Computed values

We ran r2SCAN on interstitial S in IrSi (space group Pnma) (most stable site, S next to 1 Si and 3 Ir, host Si displaced off the lattice sites) and found that its shortest sulfur-silicon distance is 2.05 Å, its shortest sulfur-iridium distance is 2.21 Å and its S–vacancy distance (vacancy on the nearest ideal Si site) is 1.24 Å.